First-principles data

1. RbY(NH2)4 (C2/c): r²SCAN shifted to the HSE06 gap lowest photon energy with direct absorption coefficient α_dir ≥ 1 μm⁻¹ 4.18 eV, computed energy difference ΔE (absorption onset minus band gap) 0.11 eV, lowest photon energy with direct absorption coefficient α_dir ≥ 10 μm⁻¹ 5.63 eV, α_direct at λ = 589 nm 0.00 per μm, ideal solar cell efficiency for a 0.5 μm thick absorber with direct absorption only 0.0 %
2. hexagonal YbAuIn (P-62m): r²SCAN (remark: metallic, and in good metals electrons carry most of the heat) K/μ 2.57, longitudinal elastic wave velocity (vl) 3.11 km/s, shear wave velocity 1.57 km/s, vm 1.76 km/s, TD 185 K, lower limit of lattice thermal conductivity 0.43 W/(m K)
3. tetragonal TcRh₆Sn (P4/mmm): r²SCAN 4d orbital population per Tc atom (occupied states) 5.9, occupied Tc 4d band centre relative to EF -3.29 eV, 4d orbital population per Rh atom (occupied states) 8.2, occupied Rh 4d band centre relative to EF -3.02 eV, 5s orbital population per Sn atom (occupied states) 1.3, occupied Sn 5s band centre relative to EF -8.43 eV
4. cubic Ba₂FeSnO₆ (Fm-3m): r²SCAN+U reflectance at 450 nm 18 %, reflectance at 550 nm 6 %, reflectance at 633 nm 12 %, reflectance at 650 nm 19 %
5. Ca5Sn2P6 (Pbam): r²SCAN + SOC spin splitting of the valence band 0.00 meV, valence-band spin-splitting coefficient α 0.00 eV Å, spin-splitting energy ΔE (CB) 0.00 meV, coefficient α of the linear-in-k spin splitting in the conduction band 0.00 eV Å
6. rhombohedral MnZrF₆ (R-3): r²SCAN+U shifted to the HSE06 gap lowest photon energy with direct absorption coefficient α_dir ≥ 1 μm⁻¹ 5.96 eV, computed energy difference ΔE (absorption onset minus band gap) 0.01 eV, lowest photon energy with direct absorption coefficient α_dir ≥ 10 μm⁻¹ 6.02 eV, α_direct at λ = 589 nm 0.00 per μm, ideal solar cell efficiency for a 0.5 μm thick absorber with direct absorption only 0.0 %
7. tetragonal CaRuO₃ (I4/mcm): HSE06 computed spin-resolved band gap (one channel) 1.73 eV
8. orthorhombic RuTeSe (Fdd2): r²SCAN average Bader charge of Ru 0.18 e, average Bader charge of Te 0.09 e, average Bader charge of Se -0.27 e
9. triclinic Sr(IO₃)₂ (P-1): HSE06 computed band gap 5.00 eV
10. tetragonal MnNiRh₂ (P4/mmm): r²SCAN density of states at the Fermi level 0.90 per eV per atom
11. Hf5MoIn2 (I4/mmm): r²SCAN In quadrupolar coupling constant CQ (absolute value) 110 MHz, maximum indium nuclear quadrupole resonance (NQR) frequency 18.3 MHz
12. SrPt4B (P6/mmm): r²SCAN 5d orbital population per Pt atom (occupied states) 9.0, occupied Pt 5d band centre relative to EF -3.24 eV, 2p orbital population per B atom (occupied states) 2.5, occupied B 2p band centre relative to EF -5.17 eV